Task: estimate the HSE06 hybrid DFT result for CaCsI₃ (R-3c, no. 167).
Answer: calculated minimum direct energy gap 4.904 eV

Task: estimate the HSE06 hybrid DFT result for neutral Va_Ca (13-fold site) in Ca₅In₂ (C2/c, no. 15) (28-atom supercell).
Answer: density of states N(E) averaged over approximately EF ± 0.4 eV 0.609 states/eV per atom

Q: What does DFT (PBEsol) give for a neutral Ga vacancy (site 1 of 2) in InGa2AlAs4 (Pmm2) (32-atom cell) (remark: doubtful)?
A: The net spin magnetization integrated over the cell is 0.188 μB and the highest spin moment of any atom is 0.015 μB.

Q: What does PET-OMat-S (machine-learned potential) give for the stage-1 C₆Li (10-10) surface (3.7 Å thick film)?
A: The surface energy is 3.63 J/m2.

Q: What does r²SCAN+D3(BJ)-ATM give for O_C in BCRhY (P4/nmm, no. 129) (1 out of 8)?
A: The substitutional energy is -5.72 eV.

Q: What does PBEsol+DMFT give for Zn_Fe in Co₂FeMn (P4/mmm, no. 123) (1 out of 8)?
A: The highest long-lived on-site d-electron moment in the paramagnetic (PM) phase is 3.344 μB and the highest instantaneous on-site magnetic moment of the d electrons is 3.546 μB.

Task: estimate the r²SCAN+rVV10 result for Ti substituting for As (6-fold site) in As2Se3 (C2/m) (4.17% Ti).
Answer: lattice parameter a 13.62 Å, lattice parameter b 3.763 Å, c 9.457 Å, mean dopant–neighbour distance over the 6 closest atoms 2.586 Å and relative change in mean atomic volume 0.096 %

Task: estimate the r2SCAN meta-GGA result for the N₂Se₂Sr₅ (1 0 0) surface (C2/m, no. 12) (11.5 Å thick film).
Answer: calculated minimum direct energy gap 1.241 eV